- lanthanum manganese zinc nitride (La$_{6}$MnZnN$_{2}$) (I4/mmm), biaxial ε$_{∥}$ = +1.2%, (110) plane: GGA-PBEsol magnetic moment 0.35 μB/atom
- V2CAl (R-3m): GGA-PBEsol elastic stiffness coefficient c$_{13}$ 96.70 GPa, elastic stiffness coefficient c$_{33}$ 328.5 GPa, elastic stiffness coefficient c$_{44}$ 35.62 GPa, isotropically averaged Drude plasma energy 3.788 eV, ω$_{p}$ (basal plane) 3.787 eV, free-carrier plasma energy in the c direction 3.790 eV